First-principles data

At the r2SCAN level, a gold-on-zinc substitution (site 2 of 2) in CdHg₃S₆Zn₂ (space group P3m1) (substitution level 1/6) shows an energy of substitution of 2.58 eV.